[GGA-PBE] triclinic YInAl10N12 (P-1, triclinic): energy of mixing from YAl5N6 and InAl5N6 in the C2/m structure = -5.361 meV/atom